DFT results

Calculations on Ca2Y4Te5Cl2 [R-3m] with r²SCAN+rVV10 yield a bulk modulus of 44 GPa.

Calculations on Re2BeB2 [P4/mbm] with r2SCAN yield a net moment of 0.0 μB per atom.

Calculations on BaCr2VO6 [Cmc21] with r²SCAN+U yield a volume of 14 Å³ per atom.

Calculations on CsAu3 [P-62m] with rev-vdW-DF2 yield an energy of formation of -0.2 eV per atom.

With r2SCAN, we obtain for the (001) surface of YNiAlSi [Cmcm] (no spin) a work function of 4.0 eV.

Calculations on MnNiAl2 [Fm-3m] (spin polarization neglected) with r2SCAN yield an energy of formation of -0.3 eV per atom.

Calculations on the (10-13) surface of Zr3S2 [P63/mmc] with r2SCAN yield a work function of 3.8 eV.

With G₀W₀@r²SCAN, we obtain for L12 TiPd3 [Pm-3m] a lifetime of electrons at 2 eV by G0W0 of 1.9 fs, an inelastic mean free path of electrons at 2 eV by G0W0 of 1.4 nm, an inelastic mean free path of electrons at 5 eV by G0W0 of 1.2 nm, a lifetime of holes at 2 eV by G0W0 of 16.4 fs and an inelastic mean free path of holes at 2 eV by G0W0 of 6.3 nm.